First-principles data

β-silicon nitride, C(Si)–C(Si) pair, N↑ − N↓ equivalent to 0 μB at q = 0 and 1 μB at q = -1, higher-lying local minimum at q = -1 by DD-r²SCAN (remark: one charge is never the lowest (negative U); the pair isn't bound at some charges) → generalised configuration coordinate offset ΔQ between the 0 and -1 charge states 0.99 amu^½ Å, maximum ionic displacement between the 0 and -1 charge states 0.18 angstrom